Computed values

When the reaction Si-O + H2O → Si-OH + H-O of one molecule with one Si-O bond in glassy MgSiO3 (at one 1.6 Å bond picked for a low transition state, with the attacked Si bonded to 4 O, and the leaving O to 1 Si and 3 Mg at angles of 116°, 118° and 139° to the bond, with the molecule beside it, before it reacts) is calculated with r²SCAN+rVV10 (remark: a learned potential made the glass; other bonds change too), the separation between the Si under attack and the departing O is 1.61 angstrom, the d(Si–O) between the attacked atom and the O from the molecule is 2.85 angstrom, the O(molecule)–H(transferred) distance is 1.01 angstrom and the internuclear distance r from the migrating H to the leaving-group O is 2.67 angstrom.

We ran r²SCAN+rVV10 on the reaction Si-O + HCl → Si-Cl + H-O of one molecule with one Si-O bond in amorphous Si2N2O (at one 1.63 Å bond picked for a low transition state, with the attacked Si bonded to 3 O and 1 N, and the leaving O to 2 Si at an angle of 122° to the bond, with the molecule beside it, before it reacts) (remark: a learned potential made the glass) and found that its separation between the Si under attack and the departing O is 1.63 angstrom, its d(Si–Cl) between the attacked atom and the Cl from the molecule is 3.28 angstrom, its Cl(molecule)–H(transferred) distance is 1.32 angstrom and its internuclear distance r from the migrating H to the leaving-group O is 3.49 angstrom.

We ran r²SCAN+rVV10 on the reaction Si-O + HF → Si-F + H-O of one molecule with one Si-O bond in amorphous Si40O40N18C10H14 cell representing SiOCN with 11 at.% H (before reaction, molecule adjacent to a single bond of length 1.63 Å selected for low TS energy, target Si bound to 4 O, departing O bound to 2 Si with a bond angle of 144°) (remark: the glass is a bond-switching model) and found that its separation between the Si under attack and the departing O is 1.63 angstrom, its d(Si–F) between the attacked atom and the F from the molecule is 3.68 angstrom, its F(molecule)–H(transferred) distance is 0.95 angstrom and its internuclear distance r from the migrating H to the leaving-group O is 2.78 angstrom.

When the reaction Si-O + HF → Si-F + H-O of one molecule with one Si-O bond in Si27C18O45H54 model of organosilicate glass (SiCOH) with a methyl-to-silicon ratio of 2:3 (pre-reaction complex at one representative 1.63 Å Si–O bond, attacked Si coordinated by 3 O and 1 C, leaving O by 2 Si, Si–O–Si angle 145°) is calculated with r²SCAN+rVV10 (remark: the glass is a bond-switching model), the separation between the Si under attack and the departing O is 1.63 angstrom, the d(Si–F) between the attacked atom and the F from the molecule is 3.78 angstrom, the F(molecule)–H(transferred) distance is 0.95 angstrom and the internuclear distance r from the migrating H to the leaving-group O is 2.64 angstrom.

When the reaction Si-O + HCl → Si-Cl + H-O of one molecule with one Si-O bond in glassy SiO2 (product structure from scission of a representative 1.62 Å bond in a 140° Si–O–Si bridge, target Si originally bound to 4 O, departing O to 2 Si) is calculated with r²SCAN+rVV10 (remark: a learned potential made the glass; the attacked bond doesn't fully break), the separation between the Si under attack and the departing O is 1.89 angstrom, the d(Si–Cl) between the attacked atom and the Cl from the molecule is 2.20 angstrom, the Cl(molecule)–H(transferred) distance is 3.63 angstrom and the internuclear distance r from the migrating H to the leaving-group O is 0.98 angstrom.

We ran r²SCAN+rVV10 on the reaction Si-O + NH3 → Si-NH2 + H-O of one molecule with one Si-O bond in fluorinated silica glass (SiOF) at 7 at.% F (simulated as Si36F8O68) (product structure from scission of a representative 1.62 Å bond in a 150° Si–O–Si bridge, target Si originally bound to 4 O, departing O to 2 Si) (remark: the glass is a bond-switching model) and found that its separation between the Si under attack and the departing O is 3.26 angstrom, its d(Si–N) between the attacked atom and the N from the molecule is 1.72 angstrom, its N(molecule)–H(transferred) distance is 1.65 angstrom and its internuclear distance r from the migrating H to the leaving-group O is 1.00 angstrom.

We ran r²SCAN+rVV10 on the reaction Si-O + NH3 → Si-NH2 + H-O of one molecule with one Si-O bond in organosilicate glass (SiCOH) with one methyl group to each Si (modelled as Si22C22O33H66) (at one 1.63 Å bond picked for a low transition state, with the attacked Si bonded to 3 O and 1 C, and the leaving O to 2 Si at an angle of 140° to the bond, with the molecule beside it, before it reacts) (remark: the glass is a bond-switching model; other bonds change too) and found that its separation between the Si under attack and the departing O is 1.63 angstrom, its d(Si–N) between the attacked atom and the N from the molecule is 3.43 angstrom, its N(molecule)–H(transferred) distance is 1.02 angstrom and its internuclear distance r from the migrating H to the leaving-group O is 3.15 angstrom.

When the reaction Si-O + HF → Si-F + H-O of one molecule with one Si-O bond in borosilicate glass with four B to 15 Si (modelled as Si30B8O72) (at one 1.61 Å bond picked as typical, with the attacked Si bonded to 4 O, and the leaving O to 2 Si at an angle of 148° to the bond, with the molecule beside it, before it reacts) is calculated with r²SCAN+rVV10 (remark: the glass is a bond-switching model), the separation between the Si under attack and the departing O is 1.61 angstrom, the d(Si–F) between the attacked atom and the F from the molecule is 3.80 angstrom, the F(molecule)–H(transferred) distance is 0.95 angstrom and the internuclear distance r from the migrating H to the leaving-group O is 4.38 angstrom.

When the reaction Si-O + HF → Si-F + H-O of one molecule with one Si-O bond in amorphous Si4O5N2 (at one 1.64 Å bond picked for a low transition state, with the attacked Si bonded to 3 O and 1 N, and the leaving O to 2 Si at an angle of 125° to the bond, in the product) is calculated with r²SCAN+rVV10 (remark: a learned potential made the glass; the attacked bond doesn't fully break), the separation between the Si under attack and the departing O is 2.01 angstrom, the d(Si–F) between the attacked atom and the F from the molecule is 1.65 angstrom, the F(molecule)–H(transferred) distance is 1.90 angstrom and the internuclear distance r from the migrating H to the leaving-group O is 0.99 angstrom.

We ran r²SCAN+rVV10 on the reaction Si-O + H2O → Si-OH + H-O of one molecule with one Si-O bond in glassy Y2Si2O7 (at one 1.57 Å bond picked for a low transition state, with the attacked Si bonded to 4 O, and the leaving O to 1 Si and 1 Y at an angle of 139° to the bond, at the transition state) (remark: a learned potential made the glass; other bonds change too; the highest of 2 saddles; the attacked bond doesn't fully break; a higher saddle may lie on the way) and found that its separation between the Si under attack and the departing O is 1.65 angstrom, its d(Si–O) between the attacked atom and the O from the molecule is 2.26 angstrom, its O(molecule)–H(transferred) distance is 1.86 angstrom and its internuclear distance r from the migrating H to the leaving-group O is 0.99 angstrom.

When the reaction Si-O + HF → Si-F + H-O of one molecule with one Si-O bond in amorphous Si36O75H6 cell representing SiO2 with one OH per six silicon atoms (in the reactant complex for cleavage of one typical Si–O bond (length 1.62 Å, Si–O–Si angle 142°, Si center bound to 4 O, departing O to 2 Si)) is calculated with r²SCAN+rVV10 (remark: the glass is a bond-switching model), the separation between the Si under attack and the departing O is 1.60 angstrom, the d(Si–F) between the attacked atom and the F from the molecule is 3.72 angstrom, the F(molecule)–H(transferred) distance is 0.98 angstrom and the internuclear distance r from the migrating H to the leaving-group O is 3.01 angstrom.

We ran r²SCAN+rVV10 on the reaction Si-O + H2 → Si-H + H-O of one molecule with one Si-O bond in non-crystalline silicon oxycarbide containing 9 atom % C but no H (simulation cell Si42C10O64) (in the reactant complex for cleavage of one typical Si–O bond (length 1.61 Å, Si–O–Si angle 121°, Si center bound to 4 O, departing O to 2 Si)) (remark: the glass is a bond-switching model) and found that its separation between the Si under attack and the departing O is 1.61 angstrom, its d(Si–H) between the attacked atom and the attacking atom from the molecule is 3.43 angstrom, its distance of the transferred hydrogen from the incoming molecule's attacking hydrogen is 0.75 angstrom and its internuclear distance r from the migrating H to the leaving-group O is 3.18 angstrom.

When the reaction Si-O + HF → Si-F + H-O of one molecule with one Si-O bond in P2O5-SiO2 glass with an atomic ratio Si:P of 8:1 (model composition Si32P4O74) (in the product structure for one 1.63 Å bond of the attacked SiO4 unit, selected for low transition-state energy, the leaving O bridging 2 Si at an angle of 127°) is calculated with r²SCAN+rVV10 (remark: the glass is a bond-switching model), the separation between the Si under attack and the departing O is 2.76 angstrom, the d(Si–F) between the attacked atom and the F from the molecule is 1.59 angstrom, the F(molecule)–H(transferred) distance is 2.00 angstrom and the internuclear distance r from the migrating H to the leaving-group O is 0.97 angstrom.

When the reaction Si-O + HF → Si-F + H-O of one molecule with one Si-O bond in glassy Al2SiO5 (at one 1.58 Å bond picked for a low transition state, with the attacked Si bonded to 4 O, and the leaving O to 1 Si and 1 Al at an angle of 142° to the bond, in the product) is calculated with r²SCAN+rVV10 (remark: a learned potential made the glass; other bonds change too; the attacked bond doesn't fully break), the separation between the Si under attack and the departing O is 1.72 angstrom, the d(Si–F) between the attacked atom and the F from the molecule is 1.83 angstrom, the F(molecule)–H(transferred) distance is 3.16 angstrom and the internuclear distance r from the migrating H to the leaving-group O is 1.04 angstrom.

When the reaction Si-O + NH3 → Si-NH2 + H-O of one molecule with one Si-O bond in amorphous SiO_x network with stoichiometry x = 1.75 (represented by Si40O70) (in the reactant complex for cleavage of one typical Si–O bond (length 1.61 Å, Si–O–Si angle 142°, Si center bound to 4 O, departing O to 2 Si)) is calculated with r²SCAN+rVV10 (remark: the glass is a bond-switching model; other bonds change too), the separation between the Si under attack and the departing O is 1.62 angstrom, the d(Si–N) between the attacked atom and the N from the molecule is 4.88 angstrom, the N(molecule)–H(transferred) distance is 1.02 angstrom and the internuclear distance r from the migrating H to the leaving-group O is 3.10 angstrom.

We ran r²SCAN+rVV10 on the reaction Si-O + NH3 → Si-NH2 + H-O of one molecule with one Si-O bond in organosilicate glass (SiCOH) with one methyl group to three Si (modelled as Si30C10O55H30) (at one 1.6 Å bond picked as typical, with the attacked Si bonded to 4 O, and the leaving O to 2 Si at an angle of 153° to the bond, in the product) (remark: the glass is a bond-switching model) and found that its separation between the Si under attack and the departing O is 3.18 angstrom, its d(Si–N) between the attacked atom and the N from the molecule is 1.71 angstrom, its N(molecule)–H(transferred) distance is 1.60 angstrom and its internuclear distance r from the migrating H to the leaving-group O is 1.02 angstrom.